Calculated properties

Q: What does r2SCAN with HSE06 band edges give for the Mg_{i} defect in zircon (ZrSiO4) (growth conditions chosen to minimise the dopant's formation energy, Mg chemical potential -1.48 eV referenced to the element) (remark: a lower state may be missing; not checked against measurements)?
A: The defect formation energy at the valence band maximum (q = +2) is -5.48 eV, the defect formation energy at the valence band maximum (q = +1) is -0.19 eV, the defect formation energy at the valence band maximum (q = 0) is 5.14 eV and the formation energy with the Fermi level at midgap is 0.97 eV.

Task: estimate the r2SCAN on HSE06 geometries result for Mn on C's site in C (Fd-3m) (charge +1, spin 1, about C3v symmetry, nucleus: C with 4 C at 1.54 to 1.55 Å, 2.97 Å from the atom with the most spin, mean of 12 alike).
Answer: spin density integrated over the atom's Voronoi cell -0.002 electrons